First-principles data

Task: estimate the ωB97M-V//ωB97X-D3(BJ) result for the reaction IBr(g) + e⁻ → I⁺(g) + Br⁻(g) + e⁻ (remark: not checked against measurements).
Answer: thermochemical threshold at 0 K 8.70 eV

Q: What does transition-state theory on r2SCAN+rVV10 give for the reaction O-[C3H9Si]* + Hf(MeCp)2Me(OMe) → O-Hf(MeCp)2(OMe)* + [C3H9Si]Me (Hf(MeCp)2Me(OMe) = methoxo(methyl)bis(methylcyclopentadienyl)hafnium) at a full inhibitor layer of (dimethylamino)trimethylsilane (bound by SiMe3(NMe2) + H* → SiC3H9* + C2H7N; 2.8 per nm²) on amorphous SiO2 film surface with an areal OH density of 4.1/nm² (10 Pa gas pressure, 1.45 nm² cell) (remark: not checked against measurements; from a constrained structure, not a true saddle; one patch of a glass that a learned potential made; the slab has a lower form; with estimated vibrations)?
A: The log10 of the first-order pre-exponential factor for reaction of the adsorbed species in s⁻¹ at 250 °C is 11.2 and the log10 of the rate constant from the adsorbed state in s⁻¹ at 250 °C is -24.7.